First-principles data

Crystal & System & Functional & Remark & Result \\
\hline
uncovered (110) surface of TiO$_2$ with the rutile structure & ordered monolayer of the amine C10H6F17N (R-NH2 → RNH2*, R = 1H,1H,2H,2H-perfluorodecyl) & BEEF-vdW on rev-vdW-DF2 geometries & not checked against measurements; sensitive to the slab's thickness; a small difference, which magnifies errors & reaction energy per added molecule (on going from 2.09 to 2.61 per nm², negative if favourable) -2.1 eV; reaction energy per added molecule (on going from 2.61 to 3.49 per nm², negative if favourable) -1.0 eV \\
bare α-Al2O3(1-102) & ordered monolayer of the alcohol C12H26O (R-OH → RO* + H*, R = dodecyl, H* on a surface anion) & BEEF-vdW on rev-vdW-DF2 geometries & not checked against measurements; a small difference, which magnifies errors & reaction energy per added molecule (on going from 2.74 to 4.11 per nm², negative if favourable) -2.4 eV \\
bare Ag(111) & ordered monolayer of the carboxylic acid C13H23F3O2 (R-COOH → RCOO* + ½ H2, R = 12,12,12-trifluorododecyl) & optB88-vdW on rev-vdW-DF2 geometries & not checked against measurements; a small difference, which magnifies errors & reaction energy per added molecule (on going from 3.47 to 3.97 per nm², negative if favourable) -1.9 eV; reaction energy per added molecule (on going from 3.97 to 4.63 per nm², negative if favourable) -1.7 eV \\
pristine (10$\bar{1}$0) face of GaN & ordered monolayer of the phosphonic acid C11H25O3P (R-PO(OH)2 → RPO3H* + H*, R = undecyl, H* on a surface anion) & rev-vdW-DF2 & not checked against measurements; a small difference, which magnifies errors; at one density or more, protons moved, so the layer isn't quite the equation's product & reaction energy per added molecule (on going from 2.43 to 3.04 per nm², negative if favourable) -6.3 eV; reaction energy per added molecule (on going from 3.04 to 4.06 per nm², negative if favourable) -2.6 eV \\
pristine (110) face of RuO$_2$ & ordered monolayer of the carboxylic acid C5H10O2 (R-COOH → RCOO* + H*, R = butyl, H* on a surface anion) & BEEF-vdW on rev-vdW-DF2 geometries & not checked against measurements; r2SCAN+rVV10's magnetism here may be an artefact; a small difference, which magnifies errors; at one density or more, not every molecule is bonded to the surface; at one density or more, protons moved, so the layer isn't quite the equation's product; at one density or more, without spin, though the layer may be magnetic & reaction energy per added molecule (on going from 3.40 to 5.10 per nm², negative if favourable) -0.8 eV \\
ZrO$_2$(001) (monoclinic, clean surface) & ordered monolayer of the thiol C18H38S (R-SH → RS* + H*, R = octadecyl, H* on a surface anion) & r²SCAN+rVV10 on rev-vdW-DF2 geometries & not checked against measurements; the surface may rebuild to a lower form; a small difference, which magnifies errors; at one density or more, includes a rearrangement of the surface & reaction energy per added molecule (on going from 2.48 to 3.73 per nm², negative if favourable) -3.3 eV \\
bare Ta(110) surface & ordered monolayer of the thiol C6H6S (R-SH → RS* + ½ H2, R = phenyl) & BEEF-vdW on rev-vdW-DF2 geometries & not checked against measurements; a small difference, which magnifies errors; at one density or more, a ring has leant over, and binds through its carbons; at one density or more, a packing with broken molecules is lower, so the layer may not last & reaction energy per added molecule (on going from 3.72 to 4.35 per nm², negative if favourable) -2.8 eV \\
uncovered (110) surface of SnO$_2$ with the rutile structure & ordered monolayer of the carboxylic acid C13H10O2 (R-COOH → RCOO* + H*, R = biphenyl-4-yl, H* on a surface anion) & optB88-vdW on rev-vdW-DF2 geometries & not checked against measurements; sensitive to the slab's thickness; a small difference, which magnifies errors; at one density or more, not every molecule is bonded to the surface; at one density or more, protons moved, so the layer isn't quite the equation's product & reaction energy per added molecule (on going from 3.11 to 4.66 per nm², negative if favourable) -2.3 eV \\